Task: estimate the r²SCAN result for AuAlS$_{2}$ (P4$_{2}$/m, no. 84).
Answer: lattice parameter along the a axis 5.982 Å and lattice parameter c 6.031 Å

Q: What does r²SCAN give for Ge$_{5}$Si$_{2}$ (Cm, no. 8)?
A: The lattice parameter along the a axis is 13.13 Å, the b-axis length is 3.964 Å and the lattice parameter c is 11.87 Å.

Q: What does r²SCAN give for HfTiCu$_{2}$Ge$_{4}$ (P4mm, no. 99)?
A: The lattice parameter along the a axis is 3.724 Å and the lattice parameter c is 8.944 Å.

Q: What does r²SCAN give for Ta$_{4}$C$_{2}$SiGe (P-6m2, no. 187)?
A: The lattice parameter along the a axis is 3.237 Å and the lattice parameter c is 12.29 Å.

Q: What does r²SCAN give for Cr substituting for vanadium (Cr$_{\mathrm{V}}$) (site 2 of 4) in CaV$_{4}$O$_{10}$ (Pm, no. 6) (site fraction 1/8)?
A: The lattice parameter along the a axis is 4.771 Å, the b-axis length is 3.583 Å, the lattice parameter c is 11.27 Å, the average nearest-neighbor distance at the doped site is 1.550 Å and the change in average atomic volume is 0.201 %.

Q: What does GGA-PBEsol give for Rh substituting for Ca in Ca2SnO4 (Pbam) (1 in 8)?
A: The lattice parameter along the a axis is 5.705 Å, the b-axis length is 9.639 Å, the lattice parameter c is 3.252 Å, the ⟨d$_{NN}$⟩ (dopant site, 7-fold coordination) is 2.393 Å and the change in average atomic volume is -1.062 %.

Q: What does r²SCAN give for Ti substituting for Zn (Ti$_{\mathrm{Zn}}$) (site 3 of 8) in ZnS (P3m1, no. 156) (site fraction 1/24)?
A: The lattice parameter along the a axis is 3.819 Å, the lattice parameter c is 24.99 Å, the ⟨d$_{NN}$⟩ (dopant site, 4-fold coordination) is 2.435 Å and the change in average atomic volume is 0.787 %.

Task: estimate the r²SCAN result for TaNi2Al5 (I4/mmm).
Answer: lattice parameter along the a axis 3.939 Å, lattice parameter c 14.16 Å, crystal density 6.550 g/cc, mean nearest-neighbour distance 2.500 Å and shortest interatomic distance 2.405 Å